{"formula": "amorphous InGaZnO4 of low density (5.24 g/cm³)", "case": "8 O atoms (those within 4 Å of the defect) at an O vacancy (charge 0; the missing O was bonded to 2 Ga and 1 Zn; nearest metals Ga at 1.6 Å, Ga at 1.7 Å, Zn at 2.6 Å, Ga at 3.3 Å and Zn at 3.5 Å)", "xc": "DFT-r2SCAN", "remark": "not checked against measurements; a learned potential made the glass", "average defect-induced change in the initial-state O 1s binding energy of the same atoms [eV]": 0.04}